First-principles data

Task: estimate the r2SCAN result for Ba2CuAu6In (C2/m).
Answer: barium electric field gradient (Vzz) 2.15 ×10²¹ V/m², ηQ(Ba) 0.32, absolute value of the nuclear quadrupole coupling constant of barium 12.3 MHz, highest zero-field quadrupole resonance frequency of the Ba nuclei 6.24 MHz, copper electric field gradient (Vzz) -3.73 ×10²¹ V/m² and ηQ(Cu) 0.57

Task: estimate the r2SCAN result for Sn2Rh4Mg (R-3m, rhombohedral).
Answer: magnesium electric field gradient (Vzz) 0.03 ×10²¹ V/m², tin electric field gradient (Vzz) 1.09 ×10²¹ V/m² and ηQ(Sn) 0.00

Q: What does r2SCAN give for Ni2YLa2B2N3 (I4/mmm, tetragonal)?
A: The yttrium electric field gradient (Vzz) is -4.33 ×10²¹ V/m², the ηQ(Y) is 0.00, the nickel electric field gradient (Vzz) is 2.10 ×10²¹ V/m², the ηQ(Ni) is 0.00, the absolute value of the nuclear quadrupole coupling constant of nickel is 8.24 MHz and the highest zero-field quadrupole resonance frequency of the Ni nuclei is 4.12 MHz.

Task: estimate the r2SCAN+rVV10 result for C8H7Cl2NO (P2_1/c, monoclinic).
Answer: oxygen electric field gradient (Vzz) -14.9 ×10²¹ V/m², ηQ(O) 0.28, absolute value of the nuclear quadrupole coupling constant of oxygen 9.21 MHz, highest zero-field quadrupole resonance frequency of the O nuclei 2.72 MHz, nitrogen electric field gradient (Vzz) -7.59 ×10²¹ V/m² and ηQ(N) 0.38

Q: What does r2SCAN+rVV10 give for Pb5BaTe6 (C2/m, monoclinic)?
A: The barium electric field gradient (Vzz) is -0.73 ×10²¹ V/m², the ηQ(Ba) is 0.35, the absolute value of the nuclear quadrupole coupling constant of barium is 4.15 MHz and the highest zero-field quadrupole resonance frequency of the Ba nuclei is 2.12 MHz.

Task: estimate the r2SCAN+rVV10 result for ZnMg3CsAs3 (Pmm2, orthorhombic).
Answer: cesium electric field gradient (Vzz) -1.79 ×10²¹ V/m², ηQ(Cs) 0.58, absolute value of the nuclear quadrupole coupling constant of cesium 0.148 MHz, highest zero-field quadrupole resonance frequency of the Cs nuclei 0.031 MHz, zinc electric field gradient (Vzz) -7.57 ×10²¹ V/m² and ηQ(Zn) 0.22

Task: estimate the r2SCAN result for Fe2Zr2GeSiC (Cm, monoclinic).
Answer: carbon electric field gradient (Vzz) -1.53 ×10²¹ V/m² and ηQ(C) 0.45

Q: What does r2SCAN+U give for MgCdNp2O8 (Cmmm)?
A: The magnesium electric field gradient (Vzz) is 0.59 ×10²¹ V/m², the ηQ(Mg) is 0.87, the absolute value of the nuclear quadrupole coupling constant of magnesium is 2.84 MHz, the highest zero-field quadrupole resonance frequency of the Mg nuclei is 0.768 MHz, the cadmium electric field gradient (Vzz) is -8.73 ×10²¹ V/m² and the ηQ(Cd) is 0.91.